First-principles data

* LuIn2Ga2N5 (Imm2): PET-MAD-S 1.6+D3(BJ) (machine-learned potential) lowest optical-branch frequency at the BZ center (negative for an imaginary mode) 75.64 cm⁻¹, Tr(κL)/3 at 300 K 44.38 W/mK, directionally averaged lattice thermal conductivity at 300 K without isotope scattering 45.85 W/mK